Formula; Space group; Case; measured; Theory; Remark; Result
cadmium metaarsenate; P-31m; (0001)-plane biaxial strain: +1.5%; -; PBEsol; -; "lowest optical phonon at the zone centre (negative if imaginary) 127.8 cm⁻¹; mean electronic relative permittivity 4.319; long-wavelength refractive index (mean over directions) 2.078; birefringence (extraordinary less ordinary index) -0.183"
Sr2GaTaO6; I4/m; -3% uniaxial strain along [001], other dimensions held; -; PBEsol; -; "lowest optical phonon at the zone centre (negative if imaginary) -77.80 cm⁻¹; mean electronic relative permittivity 4.534; long-wavelength refractive index (mean over directions) 2.129; birefringence (extraordinary less ordinary index) 0.009"
NaLaZr₂O₆; I-42m; -; -; MACE-MPA-0 (machine-learned potential); -; lowest optical phonon at the zone centre (negative if imaginary) -131.6 cm⁻¹
ordered AlTe₀.₅Se₀.₅; P6₃mc; -; -; rev-vdW-DF2; -; lowest optical phonon at the zone centre (negative if imaginary) 19.01 cm⁻¹
BeY₃PS₄; P-43m; in the BeSc₃PS₄ lattice; -; PBE; -; "lowest optical phonon at the zone centre (negative if imaginary) 43.19 cm⁻¹; mean electronic relative permittivity 8.260"
cubic gallium arsenide; -; sheared by +2.25% between the [110] and [001] axes; -; PBEsol; -; lowest optical phonon at the zone centre (negative if imaginary) 264.6 cm⁻¹
TiSnS₄; Imma; -; -; PET-MAD-S 1.6 (machine-learned potential); -; lowest optical phonon at the zone centre (negative if imaginary) 57.58 cm⁻¹
PbCdTe₂; P3m1; -; -; PBEsol; -; lowest optical phonon at the zone centre (negative if imaginary) 10.04 cm⁻¹
Mo₂ZrTiN₄; Pmm2; -; -; PET-OMat-S (machine-learned potential); -; lowest optical phonon at the zone centre (negative if imaginary) -162.0 cm⁻¹
WMoN2; Pmm2; +2% biaxial strain in the (001) plane; -; PET-OMAD-S (machine-learned potential); -; lowest optical phonon at the zone centre (negative if imaginary) 129.7 cm⁻¹
Cs4RuPtF12; P-3m1; -; -; SevenNet-l3i5 (machine-learned potential); -; lowest optical phonon at the zone centre (negative if imaginary) 28.13 cm⁻¹
MgAl; P4/mmm; -; -; PBEsol; -; lowest optical phonon at the zone centre (negative if imaginary) 204.3 cm⁻¹
CsScHf2O6; Amm2; -; -; MACE-MPA-0+D3(BJ) (machine-learned potential); -; lowest optical phonon at the zone centre (negative if imaginary) 87.14 cm⁻¹
zabuyelite (Li2CO3); C2/c; +0.8% biaxial strain in the (001) plane; unstrained Li2CO3 (monoclinic, C2/c): refractive index = 1.43 (at 589 nm, lower of two listed values); PBEsol; -; "lowest optical phonon at the zone centre (negative if imaginary) 94.02 cm⁻¹; mean electronic relative permittivity 2.456; long-wavelength refractive index (mean over directions) 1.567"
B4 zinc oxide; -; under uniaxial strain of -1.2% in the [0001] direction; -; CHGNet 0.3.0 (machine-learned potential); -; lowest optical phonon at the zone centre (negative if imaginary) 99.00 cm⁻¹
Pb₄Si₃C; P3m1; -; -; SevenNet-l3i5 (machine-learned potential); -; lowest optical phonon at the zone centre (negative if imaginary) 21.05 cm⁻¹
antimony trisulfide; R-3m; -; -; vdW-DF2; -; lowest optical phonon at the zone centre (negative if imaginary) 48.06 cm⁻¹
CdZnSiO₄; Pmc2₁; -; -; CHGNet 0.3.0 (machine-learned potential); -; lowest optical phonon at the zone centre (negative if imaginary) 42.51 cm⁻¹
CuCrHfSe₄; P2/m; -; -; PET-OMat-S (machine-learned potential); -; lowest optical phonon at the zone centre (negative if imaginary) -47.74 cm⁻¹
InGaAlP₃; P3m1; -; -; PET-OMAD-S (machine-learned potential); -; lowest optical phonon at the zone centre (negative if imaginary) 54.01 cm⁻¹
MgCd₂Se₃; Imm2; -; -; PBEsol; -; lowest optical phonon at the zone centre (negative if imaginary) 40.40 cm⁻¹
CoAg; P6₃/mmc; -; -; PBEsol; -; lowest optical phonon at the zone centre (negative if imaginary) 61.37 cm⁻¹
MoSSe; -; atomically thin sheet, under an in-plane biaxial strain of +3%; -; PBEsol; -; lowest optical phonon at the zone centre (negative if imaginary) 202.2 cm⁻¹
Cd₂ZnN₂; I4/mmm; -; -; PBEsol; -; lowest optical phonon at the zone centre (negative if imaginary) 63.70 cm⁻¹
wurtzite ZnS; P63mc; -2% biaxial strain in the (0001) plane; -; Stillinger-Weber (force field); -; lowest optical phonon at the zone centre (negative if imaginary) 85.89 cm⁻¹
SiNb₂N₃; P-3m1; -; -; MACE-MPA-0 (machine-learned potential); -; lowest optical phonon at the zone centre (negative if imaginary) 101.3 cm⁻¹
WSeTe; -; atomically thin sheet, uniaxial strain of +2.25% parallel to the shortest primitive vector; -; rev-vdW-DF2; -; lowest optical phonon at the zone centre (negative if imaginary) 134.2 cm⁻¹
hexagonal Na3Sb; P63/mmc; +2.4% biaxial strain in the (11-20) plane; -; revPBE; -; lowest optical phonon at the zone centre (negative if imaginary) 32.94 cm⁻¹
SnSi₅Ge₆; Pm; -; -; GFN1-xTB (tight binding); -; lowest optical phonon at the zone centre (negative if imaginary) 36.81 cm⁻¹
Cu3Au-type TiZn₃; -; -; -; PBEsol; -; lowest optical phonon at the zone centre (negative if imaginary) 146.6 cm⁻¹
gamma-CuTi-type ZrAg; -; -1.5% biaxial (100) strain at constant perpendicular cell length; -; PBEsol; -; lowest optical phonon at the zone centre (negative if imaginary) 135.2 cm⁻¹
manganese selenide; P6₃/mmc; external pressure of 8 GPa; -; r2SCAN; "not the ground state; doubtful"; lowest optical phonon at the zone centre (negative if imaginary) 120.4 cm⁻¹